Simulation summary

the (112̄0) AuCs₅As₂ surface (R3̄m) (9.2 Å thin film) was studied in PBEsol, where its γ_surf equals 0.29 J/m^2.
A sheet of WMo4S10 (Cm) (2 layers) was studied in HSE12, where its calculated lowest direct bandgap equals 2.283 eV and its mh* (harmonic average over directions) equals 0.889 m0. Experimentally, Mo0.8W0.2S2 (alloy, P63/mmc) has an optical gap of 1.82 eV (monolayer, PL emission energy, photoluminescence).
the (001) RuPS surface (P2₁/c) (8.1 Å thin film) was studied in PBEsol, where its ⟨dNN⟩ equals 2.200 Å, its height difference between the highest and lowest nuclei in the film equals 6.154 Å and its shortest interatomic distance equals 2.163 Å.
A neutral oxygen interstitial (Oᵢ) in Sc₂Se₃ (scandium sesquiselenide) (P3̄1c) (supercell size: 40 atoms) was studied in LAK, where its calculated largest energy gap near the Fermi level equals 1.457 eV and its calculated occupied-unoccupied gap equals 1.457 eV. In experiments on undoped Sc2Se3 (Fddd), the band gap is 2.13 eV.
Within LDA, HfZnCuLiS₄ (P222) is found to have a mean atomic volume of 19.2 Å3/atom.
the (110) PbRb₂O₃ surface (Pnma) (7.9 Å thin film) was studied in LDA, where its conduction band minimum below the vacuum level equals 2.90 eV.
Within HSE06, the (100) Cu₁₃Pt₂ surface (P1̄) (10.6 Å thin film) (remark: doubtful: it includes the strain energy of another functional's geometry) is found to have a γ_surf of 1.53 J/m^2.
SnZn₅Ca₆ (Immm) was studied in AM05, where its mean atomic volume equals 24.1 Å3/atom.
Within PBEsol, a neutral vacancy on the sulfur sublattice (V_{S}) in a sheet of MnS₂ (manganese disulphide) (supercell size: 36 atoms) is found to have a workfunction of 5.62 eV.
Within HSE06, cadmium substituting for copper (Cd_{Cu}) in 2H delafossite copper aluminum dioxide (1 in every 8 substituted) (remark: doubtful: it includes the strain energy of another functional's geometry) is found to have a substitution energy of 1.88 eV.
Within r²SCAN+rVV10, Se substituting for I (site 3 of 3) in W2O3I4 (P-1) (1 in 16) is found to have a lattice constant a of 7.478 Å, a b-axis length of 8.388 Å, a mean dopant–nearest-neighbour distance of 2.301 Å and a ΔV/V (per-atom volumes) of -0.920 %.
Within PBEsol, the (112̄0) ZnHg₃MgTe₅ surface (R3m) (6.8 Å thin film) is found to have a γ_surf of 0.24 J/m^2.
the (112̄0) AlAuNb₄C₂ surface (P6̄m2) (6.2 Å thin film) was studied in PET-OMat-S (machine-learned potential) (remark: doubtful: the cells may differ in a second way, such as a distortion that only some of them made, so their differences needn't come from the stated change), where its γ_surf equals 2.24 J/m^2.
the (100) Ca₂AsH surface (P4/nmm) (6.5 Å thin film) was studied in SCAN+rVV10, where its ionization potential (IP) equals 3.37 eV.
Within r²SCAN, a sheet of NbW2MoS8 (Pm) (1 layer) is found to have a workfunction of 5.97 eV.
Tellurium substituting for arsenic (Te_{As}) (site 3 of 3) in Al₅BN₃As₃ (P3m1) (1 in every 12 substituted) was studied in r²SCAN, where its lattice constant a equals 3.391 Å, its c lattice constant equals 17.65 Å, its mean distance between the dopant and its 4 nearest neighbours equals 2.645 Å and its ΔV/V (per-atom volumes) equals 0.009 %.
the (010) Cd₃SSeTe surface (Cc) (3.8 Å thin film) was studied in PBEsol, where its γ_surf equals 0.25 J/m^2.
TaHf₂Mg₃N₆ (C2/m) was studied in PBEsol, where its formation energy per atom equals -1.43 eV atom⁻¹.
Within HSE06, gallium substituting for indium (Ga_{In}) in a sheet of InS (indium(II) sulfide) (1 in every 18 substituted) (remark: doubtful: it includes the strain energy of another functional's geometry) is found to have a substitution energy of -0.13 eV.
α-Zn₃BPO₇ was studied in r²SCAN, where its formation energy per atom equals -2.15 eV atom⁻¹.
Cobalt substituting for nickel (Co_{Ni}) (next to 8 Ni and 4 Ti) in Ni₆TiGe (P4/mmm) (1 in every 24 substituted) was studied in PBEsol, where its lattice constant a equals 3.542 Å, its c lattice constant equals 7.075 Å, its mean distance between the dopant and its 12 nearest neighbours equals 2.504 Å and its ΔV/V (per-atom volumes) equals -0.080 %.
The (010) surface of Ca3Pd4Sn2 (C2/m) (4.5 Å film) was studied in HSE06 (remark: doubtful: it includes the strain energy of another functional's geometry), where its γ_surf equals 0.91 J/m^2.
Within PBEsol+D3(BJ), the (100) SnSrLi₂Se₄ surface (I4̄2m) (10.5 Å thin film) is found to have a conduction band minimum below the vacuum level of 4.00 eV.
Within SevenNet-0 (machine-learned potential), the (110) AuZr surface (P4/nmm) (12.4 Å thin film) is found to have a γ_surf of 1.13 J/m^2.
Within r²SCAN, a neutral vacancy on the gallium sublattice (V_{Ga}) in Ga₂RuHf₆ (P6̄2m) (supercell size: 27 atoms) is found to have an average DOS within approximately ±0.4 eV of the Fermi level of 0.941 states/eV per atom.
Within LDA, the (110) facet of VN (vanadium(III) nitride) (I4₁md) (6.6 Å thin film) is found to have a conduction band minimum below the vacuum level of 3.58 eV.
Within r²SCAN, TiIn₃Sc₃Se₈ (R3̄m) is found to have a lattice constant a of 7.692 Å and a c lattice constant of 22.77 Å.
Within r²SCAN, Ge₂Si₇C (Cm) is found to have a lattice constant a of 6.506 Å, a b-axis length of 3.757 Å, a c lattice constant of 15.51 Å, a density of 3.132 g/cm3, a ⟨dNN⟩ of 2.232 Å and a mean separation ⟨d⟩ between germanium and its 4 closest neighbors of 2.322 Å.
A neutral vacancy on the aluminum sublattice (V_{Al}) (next to 6 Ni) in Al₂CuNi₃Hf₂ (P3m1) (pure-element reservoirs, 32-atom supercell) was studied in PBEsol, where its formation energy E_f equals 3.46 eV.
Within HSE06, Se substituting for Sn in rock-salt SnTe (Fm-3m) (1 in 16) is found to have a calculated occupied-unoccupied gap of 0.000 eV.
A neutral Al-on-Y antisite in YAlO3 (R-3c) (40-atom cell, from the pure elements) was studied in HSE06, where its formation energy E_f equals 3.50 eV.
the (112̄0) CuCo surface (R3̄m) (6.2 Å thin film) was studied in HSE06, where its average DOS within approximately ±0.2 eV of the Fermi level equals 0.196 states/eV per atom, its DOS spin polarization near EF equals 6.14 % and its largest atomic spin magnetic moment equals 2.136 μ_B.